Calculated properties

| Formula | Space group | Method | Result |
|---|---|---|---|
| K3Ag(SO4)2 | P-3m1 | r2SCAN | 3p orbital population per K atom (occupied states) 6.0; DOS-weighted average of E − E_VBM over occupied K 3p states -11.67 eV; 4d orbital population per Ag atom (occupied states) 9.9; DOS-weighted average of E − E_VBM over occupied Ag 4d states -0.97 eV; 3p orbital population per S atom (occupied states) 1.2; DOS-weighted average of E − E_VBM over occupied S 3p states -6.32 eV |
| YScSbSe | #160 | r²SCAN+rVV10 | 4d orbital population per Y atom (occupied states) 2.1; barycentre of the filled part of the Y 4d band referenced to the Fermi energy -2.77 eV; 3d orbital population per Sc atom (occupied states) 1.8; barycentre of the filled part of the Sc 3d band referenced to the Fermi energy -2.70 eV; 5s orbital population per Sb atom (occupied states) 1.5; barycentre of the filled part of the Sb 5s band referenced to the Fermi energy -9.37 eV |
| Fr₂Sn₃Te₅ | #12 | r²SCAN+rVV10 | 5s orbital population per Sn atom (occupied states) 1.7; DOS-weighted average of E − E_VBM over occupied Sn 5s states -6.32 eV; 5p orbital population per Sn atom (occupied states) 2.0; 5s orbital population per Te atom (occupied states) 1.8; DOS-weighted average of E − E_VBM over occupied Te 5s states -10.78 eV; 5p orbital population per Te atom (occupied states) 4.5 |
| La₃Au₂Al₇ | #166 | r2SCAN | 5d orbital population per La atom (occupied states) 2.3; barycentre of the filled part of the La 5d band referenced to the Fermi energy -2.12 eV; 4f orbital population per La atom (occupied states) 0.2; barycentre of the filled part of the La 4f band referenced to the Fermi energy -1.50 eV; 5d orbital population per Au atom (occupied states) 9.6; barycentre of the filled part of the Au 5d band referenced to the Fermi energy -5.56 eV |
| MgGa₂TeO₆ | #15 | r2SCAN | 4s orbital population per Ga atom (occupied states) 0.5; DOS-weighted average of E − E_VBM over occupied Ga 4s states -6.10 eV; 4p orbital population per Ga atom (occupied states) 0.8; DOS-weighted average of E − E_VBM over occupied Ga 4p states -3.99 eV; 5s orbital population per Te atom (occupied states) 1.5; DOS-weighted average of E − E_VBM over occupied Te 5s states -8.47 eV |
| Ni₂MnGeO₆ | #146 | r²SCAN+U | 3d orbital population per Ni atom (occupied states) 8.2; DOS-weighted average of E − E_VBM over occupied Ni 3d states -2.74 eV; 3d orbital population per Mn atom (occupied states) 4.8; DOS-weighted average of E − E_VBM over occupied Mn 3d states -4.63 eV; 4s orbital population per Ge atom (occupied states) 0.6; DOS-weighted average of E − E_VBM over occupied Ge 4s states -8.57 eV |
| Ba₃InTi₂O₉ | #164 | r2SCAN | 3d orbital population per Ti atom (occupied states) 2.0; barycentre of the filled part of the Ti 3d band referenced to the Fermi energy -2.74 eV; 2p orbital population per O atom (occupied states) 5.0; barycentre of the filled part of the O 2p band referenced to the Fermi energy -1.79 eV |
| BaHI₂ | #12 | r²SCAN+rVV10 | 5p orbital population per Ba atom (occupied states) 6.0; DOS-weighted average of E − E_VBM over occupied Ba 5p states -12.14 eV; 1s orbital population per H atom (occupied states) 1.0; DOS-weighted average of E − E_VBM over occupied H 1s states -5.89 eV; 5p orbital population per I atom (occupied states) 5.7; DOS-weighted average of E − E_VBM over occupied I 5p states -0.99 eV |
| Gd₆CoCl₁₀ | #2 | r²SCAN+rVV10 | 3p orbital population per Cl atom (occupied states) 5.4; DOS-weighted average of E − E_VBM over occupied Cl 3p states -5.84 eV |
| C₁₄H₁₁O₄Rb | #15 | r²SCAN+rVV10 | 4p orbital population per Rb atom (occupied states) 6.0; DOS-weighted average of E − E_VBM over occupied Rb 4p states -8.52 eV; 1s orbital population per H atom (occupied states) 0.7; DOS-weighted average of E − E_VBM over occupied H 1s states -5.33 eV; 2p orbital population per C atom (occupied states) 2.7; DOS-weighted average of E − E_VBM over occupied C 2p states -4.19 eV |
| Zr3Cu2Zn | Fd-3m | r2SCAN | 4d orbital population per Zr atom (occupied states) 3.2; barycentre of the filled part of the Zr 4d band referenced to the Fermi energy -1.53 eV; 3d orbital population per Cu atom (occupied states) 9.7; barycentre of the filled part of the Cu 3d band referenced to the Fermi energy -3.29 eV; 3d orbital population per Zn atom (occupied states) 9.9; barycentre of the filled part of the Zn 3d band referenced to the Fermi energy -7.26 eV |
| La₂IrAg | #11 | r2SCAN | 5d orbital population per La atom (occupied states) 2.2; barycentre of the filled part of the La 5d band referenced to the Fermi energy -2.25 eV; 4f orbital population per La atom (occupied states) 0.2; barycentre of the filled part of the La 4f band referenced to the Fermi energy -2.08 eV; 5d orbital population per Ir atom (occupied states) 8.0; barycentre of the filled part of the Ir 5d band referenced to the Fermi energy -2.57 eV |
| Pd₆SnSbTe | #107 | r2SCAN | 5p orbital population per Te atom (occupied states) 4.0; barycentre of the filled part of the Te 5p band referenced to the Fermi energy -4.24 eV |
| In2GeF6 | Fm-3m | r2SCAN | 4p orbital population per Ge atom (occupied states) 0.8; DOS-weighted average of E − E_VBM over occupied Ge 4p states -5.88 eV; 2p orbital population per F atom (occupied states) 5.6; DOS-weighted average of E − E_VBM over occupied F 2p states -3.95 eV |
| C₃₀H₂₆N₄S₄ | #2 | r²SCAN+rVV10 | 2p orbital population per C atom (occupied states) 2.8; DOS-weighted average of E − E_VBM over occupied C 2p states -5.25 eV; 1s orbital population per H atom (occupied states) 0.7; DOS-weighted average of E − E_VBM over occupied H 1s states -6.19 eV; 2p orbital population per N atom (occupied states) 3.6; DOS-weighted average of E − E_VBM over occupied N 2p states -3.99 eV |
| BaZn₄Ge₃ | #123 | r2SCAN | 5p orbital population per Ba atom (occupied states) 6.0; barycentre of the filled part of the Ba 5p band referenced to the Fermi energy -13.65 eV; 3d orbital population per Zn atom (occupied states) 10; barycentre of the filled part of the Zn 3d band referenced to the Fermi energy -7.65 eV; 4s orbital population per Ge atom (occupied states) 1.7; barycentre of the filled part of the Ge 4s band referenced to the Fermi energy -8.78 eV |